Calculated properties

r2SCAN with spin–orbit coupling predicts that tetragonal PbCdIn₂Cl₆ in P4mm has a VB spin splitting of 0.00 meV, a spin-splitting parameter α of the valence band of 0.06 eV Å, a SOC-induced conduction-band spin splitting of 93 meV and a CB spin-splitting coefficient α of 0.45 eV Å. HSE06 predicts that Sr4Ta2O9 in P63/m has a theoretical bandgap energy of 5.90 eV. As measured, Sr4Ta2O9 (cubic) has a band gap of 4.81 eV (powder). r2SCAN gives trigonal Ca₃Pt₂ in P3̄m1 a reflectivity at 450 nm of 37 %, a reflectivity at 550 nm of 40 %, a reflectivity at 633 nm of 40 % and a reflectivity at 650 nm of 45 %. r2SCAN predicts that trigonal AcScNpO₆ in P3̄1c has a modulus of the Np atomic spin moment with SO coupling of 0.94 μ_B and a total ms (with SOC) of 0.94 μB per formula unit. r2SCAN gives orthorhombic Y₅Co₅Al in Cmcm a ΔHf of -0.18 eV per atom. r2SCAN gives Ca8P5H in I-4 a valence-band separation Ev1 − Ev2 of 0.00 eV. r2SCAN gives monoclinic MnPt₃Zn in C2/c a plasma energy of 3.36 eV, a square root of the mean-square Fermi velocity of 3.63 ×10⁵ m/s, a λ × ρ0 of 18.3 ×10⁻¹⁶ Ω m², a min. plasma freq. of 2.92 eV, a maximum plasma frequency of 3.94 eV and a resistivity–mean free path product along the best axis of 14.4 ×10⁻¹⁶ Ω m². r2SCAN gives monoclinic holmium pentaphosphide in P2₁/m a stiffness coefficient c11 of 119 GPa, a stiffness coefficient c12 of 38.3 GPa, a stiffness coefficient c13 of 34.4 GPa, a stiffness coefficient c22 of 181 GPa, a stiffness coefficient c23 of 36.4 GPa and a stiffness coefficient c33 of 152 GPa. r2SCAN+rVV10 gives rhombohedral K₃La₃TiS₈ in R3̄m an electric field gradient Vzz at K of -1.79 ×10²¹ V/m², an asymmetry parameter η of the K EFG tensor of 0.37, a size of the K NMR quadrupolar coupling CQ of 2.61 MHz, a max. NQR freq. (K) of 1.34 MHz, an electric field gradient Vzz at La of 10.4 ×10²¹ V/m² and an asymmetry parameter η of the La EFG tensor of 0.19. r2SCAN predicts that orthorhombic In₅Bi in Cmmm has a cell volume per atom of 27.8 A^3/atom. r2SCAN+U+rVV10 predicts that monoclinic C₃H₄FeO₅ in Pc has an effective mass of electrons of 14.00 m_e. r2SCAN predicts that monoclinic FeRhSe₄ in P2₁/c has a mean Bader charge on iron atoms of 0.86 e, a mean Bader charge on rhodium atoms of 0.30 e and a mean Bader charge on selenium atoms of -0.29 e. r2SCAN predicts that cubic Pd₂AuSb in Fm3̄m has a dNN(Pd–Au) of 2.82 angstrom and a dNN(Pd–Sb) of 2.82 angstrom. r2SCAN shifted to the HSE06 gap predicts that BaPdF6 in R-3 has an optical absorption edge at 1 μm⁻¹ (direct transitions only) of 4.59 eV, a theoretical absorption onset energy minus bandgap of 0.12 eV, an optical absorption edge at 10 μm⁻¹ (direct transitions only) of 6.07 eV, a direct absorption coefficient at 589 nm of 0.00 per μm and a photovoltaic efficiency limit of a 0.5 μm film from direct optical transitions of 0.0 %. r2SCAN gives orthorhombic LaZnGa₄ in Cmcm an electric field gradient Vzz at La of -2.96 ×10²¹ V/m², an asymmetry parameter η of the La EFG tensor of 0.61, a size of the La NMR quadrupolar coupling CQ of 14.7 MHz, a max. NQR freq. (La) of 3.03 MHz, an electric field gradient Vzz at Zn of -0.84 ×10²¹ V/m² and an asymmetry parameter η of the Zn EFG tensor of 0.90. r2SCAN+rVV10 shifted to the HSE06 gap predicts that monoclinic AgPdBr₄ in C2/c has a theoretical absorption onset energy minus bandgap of 0.20 eV, an optical absorption edge at 10 μm⁻¹ (direct transitions only) of 1.31 eV, a direct absorption coefficient at 589 nm of 21 per μm and a photovoltaic efficiency limit of a 0.5 μm film from direct optical transitions of 26.0 %.